Simulation summary

the Bethe-Salpeter equation for an X-ray absorption spectrum (on r²SCAN's bands) gives β-TaON in P2<sub>1</sub>/c, no. 14 a N K-edge XANES first-peak cross section (BSE) of 1.38 Mb.